Formula	Method	Result
tetragonal HfO₂(001)/cubic AlAs(100)	r2SCAN+rVV10 with HSE06 band edges	VBM of HfO₂ relative to AlAs -3.95 eV; CBM of HfO₂ relative to AlAs 0.373 eV
cubic CsPbBr₃(110)/cubic PbS(110), coincidence cell 2	r2SCAN+rVV10 with HSE06 band edges	VBM of CsPbBr₃ relative to PbS -0.186 eV; CBM of CsPbBr₃ relative to PbS 0.393 eV
tetragonal PbClF(001)/tetragonal YPO₄(110)	r2SCAN+rVV10 with HSE06 band edges	VBM of PbClF relative to YPO₄ 0.755 eV; CBM of PbClF relative to YPO₄ -2.83 eV
zircon-type ZrSiO₄(100)/monoclinic PbTi₃O₇(001)	r2SCAN+rVV10 with HSE06 band edges	VBM of ZrSiO₄ relative to PbTi₃O₇ -1.42 eV; CBM of ZrSiO₄ relative to PbTi₃O₇ 1.79 eV